1. ordered CdSe₀.₅Te₀.₅ (R3m, no. 160): bond-order (force field) volume 30.7 Å³/atom
2. PdGeSe4 (P2/m): r2SCAN+rVV10 density of states within about 0.2 eV of the Fermi level 0.126 states/eV per atom
3. La₂AgAu (R-3m, no. 166): HSE06 elastic constant C44 2.92 GPa
4. CrCu₈ (I4/mmm, no. 139): r²SCAN volume 11.9 Å³/atom